Calculated properties

Compound; Space group; Case; experimental value; Functional; Result
LaIrAl; P-62m; -; -; HSE06 hybrid DFT; density of states within about 0.2 eV of the Fermi energy 0.531 states/eV per atom
BaCdBiCl; P4/nmm; -; -; optB86b-vdW; density of states within about 0.2 eV of the Fermi energy 0.066 states/eV per atom
Ni₅CuIn₄; P4/mmm; -; -; r2SCAN meta-GGA; density of states within about 0.2 eV of the Fermi energy 0.470 states/eV per atom
Fe6GaGe2; P-62m; -; -; DFT (PBEsol); "density of states within about 0.2 eV of the Fermi energy 0.869 states/eV per atom; spin polarization near the Fermi level -43.24 %; VRH shear modulus G 40.65 GPa; polycrystalline Young's modulus (Hill) 112.9 GPa; second-order elastic constant C11 255.9 GPa; second-order elastic constant C12 148.8 GPa"
MgLa₂CoC; P4/mmm; at a pressure of 8 GPa; -; DFT (PBEsol); density of states within about 0.2 eV of the Fermi energy 0.696 states/eV per atom
Nb₇Sn; I4/mmm; +2.4% equibiaxial strain in (110); -; DFT-LDA; density of states within about 0.2 eV of the Fermi energy 1.234 states/eV per atom
ordered MoTa₀.₅Nb₀.₅As₃; Cm; -; -; vdW-DF3-opt2; density of states within about 0.2 eV of the Fermi energy 0.445 states/eV per atom
Ti6NiAl; Pm-3; -; -; r2SCAN+rVV10; density of states within about 0.2 eV of the Fermi energy 1.254 states/eV per atom
D03-ordered Fe₃Al; -; +1% equibiaxial strain in (111); unstrained Fe3Al (D03, Fm-3m): ordered moment = 2.14 μB (for Fe, the other Fe site, not Fe1); PBEsol+SOC; "density of states within about 0.2 eV of the Fermi energy 0.885 states/eV per atom; maximum local spin moment 2.331 μB; maximum on-site orbital magnetic moment (absolute value) 0.063 μB"
Ta₃Sb₄; I4/mmm; -; -; HSE06 hybrid DFT; density of states within about 0.2 eV of the Fermi energy 0.349 states/eV per atom
LaLu₅IrSe₂; Amm2; lattice parameters set to LaLu₅IrTe₂ values; -; r2SCAN+SOC; density of states within about 0.2 eV of the Fermi energy 0.794 states/eV per atom
LaPd₅; F-43m; lattice parameters set to LaCu₅ values; -; DFT (PBEsol); "density of states within about 0.2 eV of the Fermi energy 0.714 states/eV per atom; VRH shear modulus G 86.64 GPa; polycrystalline Young's modulus (Hill) 237.8 GPa; second-order elastic constant C11 400.2 GPa; second-order elastic constant C12 265.8 GPa; second-order elastic constant C44 102.7 GPa"